First-principles data

compound & case & functional & remark & nearest-neighbour Si–Mo spacing (minimum) [Å] & net Bader charge of the Si solute atom [e] & normal expansion relative to the clean grain boundary [Å] \\
\hline
Si-doped Σ17(530)[001] symmetric tilt grain boundary in bcc Mo & sitting substitutionally on Mo positions, solute excess counted as 1.15 solute atoms per nm² & DFT-r2SCAN & the solute changed the boundary's structure & 2.45 & -0.57 & -0.04 \\